DFT results

Formula & Symmetry & Case & Theory & Remark & Surface formation energy [J/m^2] \\
\hline
Mg-Rh compound Mg$_5$Rh$_2$ & P6$_3$/mmc & (10$\bar{1}$1) slab & GGA-PBEsol & - & 1.16 \\
barium zirconium oxide Ba$_6$ZrO$_8$ & Fm$\bar{3}$m & (410) slab & r2SCAN meta-GGA & - & 0.58 \\
molybdenum nitride MoN & P6$_3$/mmc & (10$\bar{1}$1) slab & r2SCAN meta-GGA & - & 2.14 \\
potassium lithium zinc oxide KLiZn$_3$O$_4$ & Cm & (010) slab & r2SCAN meta-GGA & - & 1.00 \\
calcium lutetium oxide CaLu$_2$O$_4$ & Pnma & (201) slab & r2SCAN meta-GGA & may be polar & 1.38 \\
ordered W$_{0.75}$Mo$_{0.25}$S$_2$(10$\bar{1}$6) & P$\bar{6}$m2 & - & r2SCAN+rVV10 & may be polar & 1.41 \\
sodium zinc tin sulfide Na$_2$ZnSnS$_4$ & I$\bar{4}$ & (101) slab & r2SCAN meta-GGA & perhaps lowered by a distortion & 0.41 \\
radium aluminum oxide RaAl$_2$O$_4$ & P6$_3$22 & (10$\bar{1}$0) slab & r2SCAN meta-GGA & - & 1.34 \\
magnesium nickel tantalum oxide Mg$_2$NiTa$_2$O$_8$ & C2/c & (100) slab & r2SCAN meta-GGA & - & 1.12 \\
Bi(N$_3$)$_3$(010) & P$\bar{1}$ & - & r2SCAN+D4 & - & 0.19 \\
HfFeGe & P-62m & (11-20) surface & r2SCAN meta-GGA & - & 2.18 \\
magnesium chromium boride MgCrB$_4$ & Pbam & (010) slab & GGA-PBEsol & - & 3.07 \\
half-Heusler HoPtSb(210) & - & - & r2SCAN+rVV10 & - & 1.58 \\
GeSiS4 & I-4 & (110) surface & r2SCAN+rVV10 & - & 0.66 \\
BeCdPb2As4 & I-42m & (112) surface & r2SCAN+rVV10 & - & 0.62 \\
YCo4B & P6/mmm & (11-22) surface & r2SCAN meta-GGA & - & 2.08 \\